{"compound": "Ga6AlP5As2", "space_group": "Cm", "system": "neutral P vacancy (V_P) (site 5 of 5), 42-atom cell, from the pure elements", "method": "DFT-PBEsol", "defect formation energy [eV]": 3.8}
{"compound": "MgMnRh2", "space_group": "P4/mmm", "system": "neutral Rh antisite on the Mg site (Rh_Mg), 32-atom cell, from the pure elements", "method": "DFT-r2SCAN", "defect formation energy [eV]": 2.0}
{"compound": "Sr2Pd3Ge", "space_group": "R-3m", "system": "neutral Pd antisite on the Ge site (Pd_Ge), 24-atom cell, from the pure elements", "method": "DFT-PBEsol", "defect formation energy [eV]": 0.1}
{"compound": "LiMoS2", "space_group": "P-1", "system": "neutral Mo antisite on the Li site (Mo_Li) (site 1 of 2), 32-atom cell, from the pure elements", "method": "DFT-PBEsol", "defect formation energy [eV]": 3.1}
{"compound": "Sc6BSe5", "space_group": "C2/m", "system": "neutral Se interstitial (Se_i), 36-atom cell, from the pure elements", "method": "DFT (LDA)", "remark": "doubtful: it includes the strain energy of another functional's geometry", "defect formation energy [eV]": 1.2}
{"compound": "AgBiW2O8", "space_group": "C2/m", "system": "neutral W vacancy (V_W) (4-fold site), 24-atom cell, from the pure elements", "method": "DFT-HSE06", "remark": "doubtful: it includes the strain energy of another functional's geometry", "defect formation energy [eV]": 15.6}
{"compound": "TaRhCuGa", "space_group": "F-43m", "system": "neutral Ga antisite on the Rh site (Ga_Rh), 32-atom cell, from the pure elements", "method": "DFT-r2SCAN", "remark": "doubtful", "defect formation energy [eV]": 2.9}
{"compound": "Ga3AlNP3", "space_group": "R3m", "system": "neutral P vacancy (V_P) (site 3 of 3), 32-atom cell, from the pure elements", "method": "DFT-PBEsol", "defect formation energy [eV]": 2.6}
{"compound": "CdZn5S4Te2", "space_group": "P3m1", "system": "neutral S vacancy (site 2 of 4), 36-atom cell, from the pure elements", "method": "DFT-PBEsol", "defect formation energy [eV]": 3.6}
{"compound": "ZrMoS4", "space_group": "P-3m1", "system": "neutral S interstitial, 48-atom cell, from the pure elements", "method": "DFT (LDA)", "remark": "doubtful: it includes the strain energy of another functional's geometry", "defect formation energy [eV]": 0.5}
{"compound": "Cr2MoVO6", "space_group": "R3", "system": "neutral vanadium vacancy (Vac_V), 40-atom cell, from the pure elements", "method": "DFT-r2SCAN", "remark": "doubtful: it includes the strain energy of another functional's geometry", "defect formation energy [eV]": 3.6}
{"compound": "Fr2CdSe2", "space_group": "Ibam", "system": "neutral Se vacancy (V_Se), 30-atom cell, from the pure elements", "method": "DFT-HSE06", "remark": "doubtful: it includes the strain energy of another functional's geometry", "defect formation energy [eV]": 3.0}
{"compound": "NiRe2O8", "space_group": "P-3m1", "system": "neutral Ni antisite on the Re site (Ni_Re), 33-atom cell, from the pure elements", "method": "rVV10", "defect formation energy [eV]": 8.9}
{"compound": "LiCaN", "space_group": "P42/mmc", "system": "neutral Ca vacancy (V_Ca), 24-atom cell, from the pure elements", "method": "DFT-PBEsol", "defect formation energy [eV]": 5.4}
{"compound": "MnGa2SbO8", "space_group": "Cmmm", "system": "neutral Ga vacancy (V_Ga), 24-atom cell, from the pure elements", "method": "BEEF-vdW", "remark": "doubtful: it includes the strain energy of another functional's geometry", "defect formation energy [eV]": 8.6}
{"compound": "HfPd2In", "space_group": "P4/mmm", "system": "neutral Hf vacancy (V_Hf), 32-atom cell, from the pure elements", "method": "DFT-r2SCAN", "defect formation energy [eV]": 2.6}
{"compound": "Ca3Mg4La", "space_group": "P4/mmm", "system": "neutral La antisite on the Mg site (La_Mg) (next to 4 Ca and 4 La), 32-atom cell, from the pure elements", "method": "PET-OMAD-S (machine-learned potential)", "defect formation energy [eV]": -0.1}
{"compound": "AuPS2", "system": "neutral S-on-P antisite in a sheet, 32-atom cell, from the pure elements", "method": "DFT (LDA)", "remark": "doubtful: it includes the strain energy of another functional's geometry", "defect formation energy [eV]": 1.6}
{"compound": "Pb7S6Se", "space_group": "R-3", "system": "neutral Pb vacancy (next to 6 S), 28-atom cell, from the pure elements", "method": "DFT-PBEsol", "remark": "doubtful", "defect formation energy [eV]": 1.8}
{"compound": "TaCoAl2", "space_group": "P4/mmm", "system": "neutral Co vacancy, 32-atom cell, from the pure elements", "method": "MS1", "remark": "doubtful: it includes the strain energy of another functional's geometry", "defect formation energy [eV]": 1.3}
{"compound": "CaYZn4", "space_group": "Immm", "system": "neutral Y vacancy (V_Y), 24-atom cell, from the pure elements", "method": "DFT-HSE06", "remark": "doubtful: it includes the strain energy of another functional's geometry", "defect formation energy [eV]": 3.1}
{"compound": "TaMnB4", "space_group": "P6/mmm", "system": "neutral B vacancy (V_B), 48-atom cell, from the pure elements", "method": "DFT-r2SCAN", "remark": "doubtful", "defect formation energy [eV]": 0.5}
{"compound": "Ba2SrB2O6", "space_group": "C2/m", "system": "neutral Li interstitial (Li_i), 33-atom cell, from the pure elements", "method": "r2SCAN+D4", "remark": "doubtful: it includes the strain energy of another functional's geometry", "defect formation energy [eV]": 1.4}
{"compound": "Mg5LaY2", "space_group": "I4/mmm", "system": "neutral La antisite on the Y site (La_Y), 40-atom cell, from the pure elements", "method": "DFT-PBEsol", "defect formation energy [eV]": 0.1}